Calculated properties

DFT-PBEsol run on rhombohedral ScBiFe₂O₆ (space group R3), FM finished: net magnetization = 0.60 Bohr magnetons per atom
PBE+U run on hexagonal Eu₃ZrBi₃Sb₂ (space group P6₃/mcm) finished: net magnetization = 0.78 Bohr magnetons per atom
PBE+U run on Hg2CoF6 (space group Pnnm) finished: net magnetization = 0.33 Bohr magnetons per atom
DFT (LDA) run on Mn2AlSb (space group P21) finished: net magnetization = 1.12 Bohr magnetons per atom
DFT-PBE run on triclinic HgV₂P₄O₁₄ (space group P-1), -3% (010) biaxial strain finished: net magnetization = 0.11 Bohr magnetons per atom
DFT-r2SCAN run on tetragonal V₂MnFe (space group P4/mmm) (remark: doubtful) finished: net magnetization = 0.19 Bohr magnetons per atom
DFT-r2SCAN run on cubic Fe₃Ni (space group Pm-3m), in the unit cell of Fe₃Pd finished: net magnetization = 2.36 Bohr magnetons per atom
DFT-PBE run on orthorhombic V₁₂AlGe₃ (space group Pmmm) finished: net magnetization = 0.00 Bohr magnetons per atom
DFT-r2SCAN run on cubic YMn₄Pd₃O₁₂ (space group Im-3) finished: net magnetization = 0.65 Bohr magnetons per atom
PW91 run on monoclinic CrBiMoSb₃ (space group Pm), -2.4% strain applied along the [100] axis finished: net magnetization = 0.80 Bohr magnetons per atom
DFT-PBE run on orthorhombic MnCoPdNi (space group Pmm2), -3% biaxial (001) strain at constant perpendicular cell length finished: net magnetization = 1.55 Bohr magnetons per atom
DFT (LDA) run on BeMnAsCl (space group Cm) finished: net magnetization = 0.00 Bohr magnetons per atom
DFT-PBEsol run on orthorhombic HfZrV₂O₈ (space group C222) finished: net magnetization = 0.17 Bohr magnetons per atom
DFT-r2SCAN run on tetragonal NbCrN₂ (space group P4/mmm), [100] axis strained by +3%, remaining dimensions unchanged finished: net magnetization = 0.67 Bohr magnetons per atom
DFT (LDA) run on monoclinic manganese phosphorus trisulfide (MnPS₃) (space group C2/m), -1% (001) biaxial strain finished: net magnetization = 0.00 Bohr magnetons per atom
HSEsol run on trigonal Ge₂VSbTe₅ (space group P3m1) finished: net magnetization = 0.22 Bohr magnetons per atom
DFT-PBE run on orthorhombic Co₃Ni₅B₄ (space group Amm2), P = 2 GPa finished: net magnetization = 0.15 Bohr magnetons per atom
DFT-PBE run on CrZn2Te3 (space group Imm2), at 1.5 GPa finished: net magnetization = 0.67 Bohr magnetons per atom
PBE+D3(BJ) run on trigonal WVS₂Te₂ (space group P3m1), +4.5% biaxial (0001) strain at constant perpendicular cell length finished: net magnetization = 0.12 Bohr magnetons per atom
DFT (LDA) run on rhombohedral MnTi₂SnO₆ (space group R3), +1% (0001) biaxial strain finished: net magnetization = 0.50 Bohr magnetons per atom
DFT (LDA) run on MnZn (space group Pm-3m), on the lattice of AgZn finished: net magnetization = 1.71 Bohr magnetons per atom
DFT-PBE run on monoclinic Cu₃GeO₄ (space group Cm) finished: net magnetization = 0.14 Bohr magnetons per atom
DFT-PBEsol run on orthorhombic lanthanum manganite, +0.8% (001) biaxial strain finished: net magnetization = 0.78 Bohr magnetons per atom
DFT-r2SCAN run on Sr2CaCr2O7 (space group Cmcm) finished: net magnetization = 0.00 Bohr magnetons per atom
DFT-PBE run on cubic PtCuCo (space group F-43m) finished: net magnetization = 0.76 Bohr magnetons per atom
DFT (LDA) run on hexagonal BaVSe₃ (space group P6₃/mmc), FM finished: net magnetization = 0.14 Bohr magnetons per atom
optB88-vdW run on trigonal WRe₃Se₅Te₃ (space group P3m1) finished: net magnetization = 0.09 Bohr magnetons per atom
DFT-PBE run on hexagonal manganese mononitride (MnN) (space group P6₃mc) finished: net magnetization = 0.71 Bohr magnetons per atom
DFT-r2SCAN run on tetragonal AgVO₂ (space group P4₁2₁2) finished: net magnetization = 0.49 Bohr magnetons per atom
DFT-r2SCAN run on L12 Pt₃Fe (space group Pm-3m) (remark: not the ground state) finished: net magnetization = 1.18 Bohr magnetons per atom; vs experiment: Pt3Fe (disordered, Fm-3m): saturation moment per atom = 1 μB (disordered by plastic deformation, 24.9 at.% Fe)
LDA (VWN) run on Co2SiGe (space group P4/mmm), +2% uniaxial strain along [110], other dimensions held finished: net magnetization = 0.25 Bohr magnetons per atom
PBE+U run on monoclinic Eu₂Ag₃TaN₄ (space group C2/c) finished: net magnetization = 1.40 Bohr magnetons per atom